Computed values

compound	symmetry	case	theory	result
AgCu2LaBi2	P-3m1, no. 164	-	MACE-MPA-0 (machine-learned potential)	V/N 22.9 Å³ per atom
Ti8SiGeC4S2	Imm2, no. 44	at 8 GPa	WC	DOS near E_F (about ±0.4 eV) 0.343 states/eV per atom